Calculated properties

With r2SCAN meta-GGA, we obtain for a neutral Ga-on-P antisite defect (site 1 of 6) in Ga1 In5 P6 in #156 (36-atom host supercell, chemical potentials taken from the elemental phases) an E_form of 2.46 eV.

Calculations on Hf2 S4 Se1 Ta1 Te1 in #8 with DFT-LDA yield a density of states within about 0.4 eV of the Fermi energy of 0.523 states/eV per atom.

Calculations on the (11-20) surface of Ti4AuC2As in P-6m2 (7.7 Å film) with DFT (PBEsol) yield a density of states within about 0.2 eV of the Fermi energy of 0.644 states/eV per atom.

Calculations on the Sc8 Ta1(001) surface in #139 (slab thickness = 9.0 Å) with HSE06 hybrid DFT yield a density of states within about 0.2 eV of the Fermi energy of 0.922 states/eV per atom.

Calculations on VSn3SSe7 in Cm with rVV10 yield an average volume per atom of 25.4 Å^3/atom.

With r2SCAN meta-GGA, we obtain for a neutral Nb vacancy defect (site 3 of 3) in C1 N1 Nb1 Ta1 in #156 (48-atom simulation cell) a mean radial displacement of the defect's first coordination shell (positive outward) of 0.056 Å and a largest host-atom relaxation distance of 0.090 Å.

Calculations on Zr2Ti4MoN7 in C2/m with HSE06 hybrid DFT yield a density of states within about 0.4 eV of the Fermi energy of 0.348 states/eV per atom.

With r2SCAN meta-GGA, we obtain for C substituting for P (3-fold site) in Mg3Cu2Zn2P4 in P-3m1 (1 in 12) a lattice constant a of 3.877 Å, a lattice constant c of 13.25 Å, an average distance from the impurity site to the 3 nearest atoms of 2.081 Å and an atomic volume change ΔΩ/Ω0 of -3.614 %.